First-principles data

formula	system	method	remark	result
vitreous Si2N2O	reaction Si-N + HF → Si-F + H-N of one molecule with one Si-N bond, for one representative 1.75 Å Si–N bond, attacked Si coordinated by 4 N, leaving N by 3 Si, at 109° and 121° to the breaking bond	r2SCAN+rVV10	a learned potential made the glass; the attacked bond doesn't fully break	zero-point energy (ZPE) contribution to the transition state energy, referenced to the isolated molecule and the empty glass -0.02 eV; ΔZPE of reaction (vs. free molecule + bare glass) 0.15 eV
a-SiCN:H with 39 at.% H (modeled as Si36N22C28H54)	reaction Si-N + H2 → Si-H + H-N of one molecule with one Si-N bond, for one 1.79 Å bond between the attacked Si (bound to 1 N, 3 C) and the leaving N (bound to 3 Si, at 106° and 115° to the bond), selected for a low-energy transition state	r2SCAN+rVV10	the glass is a bond-switching model; other bonds change too; the highest of 2 saddles; rough, as the saddle's unstable mode wasn't resolved	zero-point energy (ZPE) contribution to the transition state energy, referenced to the isolated molecule and the empty glass 0.23 eV
amorphous SiO2 (OH/Si = 1/6, modeled as Si36O75H6)	reaction Si-OH + HF → Si-F + H2O of one molecule with one Si-OH bond, local environment of one typical 1.61 Å bond: 4 O around the attacked Si, 1 H and 1 Si on the leaving O, whose remaining bond makes 127° with that bond	r2SCAN+rVV10	the glass is a bond-switching model; the highest of 2 saddles	zero-point energy (ZPE) contribution to the transition state energy, referenced to the isolated molecule and the empty glass 0.03 eV
Si(100)-2×1 with the dangling bond of every dimer atom saturated by one H	etch step (*Si)2(*SiH)SiH + I(g) → (*Si)2(*SiH)Si• + HI(g) (I• taking H), cell area 1.18 nm²	r2SCAN+rVV10	the saddle covers only part of the step; without the halogen atom's spin-orbit coupling	zero-point vibrational energy (ZPVE) contribution to the transition state energy relative to isolated reactants -0.03 eV
densified glassy SiO2	reaction Si-O + HF → Si-F + H-O of one molecule with one Si-O bond, site selected as typical, Si–O distance 1.63 Å, first shell of 4 O for the attacked Si and 2 Si for the leaving O, Si–O–Si = 131°	r2SCAN+rVV10	the glass is a bond-switching model; the highest of 2 saddles	zero-point energy (ZPE) contribution to the transition state energy, referenced to the isolated molecule and the empty glass 0.00 eV
vitreous HfO2	reaction Hf-O + H2O → Hf-OH + H-O of one molecule with one Hf-O bond, single reaction site picked for a low TS: breaking bond 2.08 Å, first shell of attacked Hf 6 O, first shell of leaving O 3 Hf, angles to the bond at leaving atom 106° and 147°	r2SCAN+rVV10	a learned potential made the glass; other bonds change too; the attacked bond doesn't fully break	zero-point energy (ZPE) contribution to the transition state energy, referenced to the isolated molecule and the empty glass 0.03 eV; ΔZPE of reaction (vs. free molecule + bare glass) 0.13 eV
fluorinated wurtzite ZnO (10-10) surface with an F coverage of 11.9 nm⁻²	ligand transfer F* + Zn(C2H5)2 → C2H5* + ZnF(C2H5), which hands C2H5 to a top Zn atom (originally bonded to 4 F and 1 O), 1.34 nm² supercell	r2SCAN+rVV10	other bonds change too; the saddle may be that of another motion; the surface is metastable, as it has a lower form	ZPE correction to E_TS (referenced to separated reactants) 0.00 eV
SiBCN (amorphous, 8 at% H, model formula Si28B24N54C8H10)	reaction B-C + H2 → B-H + H-C of one molecule with one B-C bond, for a single B–C bond of 1.55 Å chosen as representative, the attacked B having 2 N and 1 C nearest neighbours and the leaving C having 2 B and 2 Si, at 99°, 111° and 118° to the bond	r2SCAN+rVV10	the glass is a bond-switching model; other bonds change too; this glass's gap and easiest reactions may be those of defects	zero-point energy (ZPE) contribution to the transition state energy, referenced to the isolated molecule and the empty glass 0.16 eV
vitreous MgAl2O4	reaction Mg-O + H2O → Mg-OH + H-O of one molecule with one Mg-O bond, one representative site: d(Mg–O) = 2.05 Å, attacked Mg neighbors 5 O, leaving O neighbors 3 Al + 1 Mg, ∠Mg–O–X = 96°, 111°, 114° from this bond	r2SCAN+rVV10	a learned potential made the glass; other bonds change too; rough, as the saddle's unstable mode wasn't resolved; the attacked bond doesn't fully break	zero-point energy (ZPE) contribution to the transition state energy, referenced to the isolated molecule and the empty glass 0.04 eV
organosilicate glass (SiCOH) with one methyl group to each Si (modelled as Si22C22O33H66)	reaction Si-O + HBr → Si-Br + H-O of one molecule with one Si-O bond, at one 1.64 Å bond picked for a low transition state, with the attacked Si bonded to O at 1.61, O at 1.64, O at 1.64 and C at 1.84 Å, and the leaving O to 2 Si at an angle of 127° to the bond	r2SCAN+rVV10	the glass is a bond-switching model; rough, as the saddle's unstable mode wasn't resolved	zero-point energy (ZPE) contribution to the transition state energy, referenced to the isolated molecule and the empty glass 0.13 eV
amorphous Si4O5N2	reaction Si-N + H2O → Si-OH + H-N of one molecule with one Si-N bond, at one 1.76 Å bond picked as typical, with the attacked Si bonded to 3 O and 1 N, and the leaving N to 3 Si at angles of 111° and 119° to the bond	r2SCAN+rVV10	a learned potential made the glass; the highest of 2 saddles	zero-point energy (ZPE) contribution to the transition state energy, referenced to the isolated molecule and the empty glass 0.01 eV
vitreous Hf2Si2O5N2	reaction Si-O + HF → Si-F + H-O of one molecule with one Si-O bond, at one 1.6 Å bond picked for a low transition state, with the attacked Si bonded to 3 O and 1 N, and the leaving O to 1 Si and 1 Hf at an angle of 137° to the bond	r2SCAN+rVV10	a learned potential made the glass; other bonds change too; the highest of 2 saddles; the attacked bond doesn't fully break	zero-point energy (ZPE) contribution to the transition state energy, referenced to the isolated molecule and the empty glass 0.08 eV